- NbAlCN in P3m1, neutral aluminum monovacancy, supercell size: 36 atoms, reference: pure elements: SevenNet-l3i5 (machine-learned potential) formation energy 3.49 eV